## Ru (0001), bare, reaction Hf(MeCp)2Me(OMe) → C14H19HfO* + H* (by C-H scission; Hf(MeCp)2Me(OMe) = methoxo(methyl)bis(methylcyclopentadienyl)hafnium) at a full inhibitor layer of pyridine (bound by pyridine → pyridine*; 2.5 per nm²), less one molecule per cell,, supercell area of 1.57 nm²
optB88-vdW//r2SCAN+rVV10 results
remark: not checked against measurements; an unconfirmed saddle
TS energy relative to separated reactants: -0.97 eV
transition-state energy relative to the adsorbed state: 0.26 eV
transition-state energy difference between the inhibited and uninhibited surfaces (inhibited − uninhibited, each at its best site): 0.61 eV

## a-SiO$_2$ (4.1 OH/nm²), reaction [C2F3O2]* + Ru(EtCp)2 → EtCp* + [C2F3O2]Ru(EtCp) (Ru(EtCp)2 = bis(ethylcyclopentadienyl)ruthenium) at a full inhibitor layer of CF3COOH (bound by CF3COOH + OH* → C2O2F3* + H2O; 3.4 per nm²), supercell area of 1.45 nm²
ωB97M-V//r2SCAN+rVV10 results
remark: not checked against measurements; from a constrained structure, not a true saddle; one patch of a glass that a learned potential made; the slab has a lower form
TS energy relative to separated reactants: 2.76 eV

## amorphous Al2O3 with 7.2 OH per nm², reaction [C4H9O3P]H* + HfCl4 → [C4H9O3P]HfCl3* + HCl at a full inhibitor layer of butylphosphonic acid (bound by BuPO3H2 + OH* → PC4H10O3* + H2O; 5.4 per nm²), 1.11 nm² cell
HSE06-D3(BJ)//r2SCAN+rVV10 results
remark: not checked against measurements; from a constrained structure, not a true saddle; one patch of a glass that a learned potential made; the reference layer relaxed to a lower form; the slab has a lower form; the top may be a constrained point on the way into the layer
TS energy relative to separated reactants: 0.29 eV

## amorphous Si3N4 with 4.3 NH2 and 4.3 NH per nm², reaction Mo(CO)6 → Mo(CO)5* + CO at a full inhibitor layer of acetylacetone (enol) (bound by Hacac + NH2* → C5H7O2* + NH3; 3.4 per nm²), 1.16 nm² cell
HSE06-D3(BJ)//r2SCAN+rVV10 results
remark: not checked against measurements; from a constrained structure, not a true saddle; its edge-sharing tetrahedra may be unusually reactive; one patch of a glass that a learned potential made; the slab has a lower form
TS energy relative to separated reactants: 5.82 eV
transition-state energy relative to the adsorbed state: 6.33 eV
transition-state energy difference between the inhibited and uninhibited surfaces (inhibited − uninhibited, each at its best site): 5.34 eV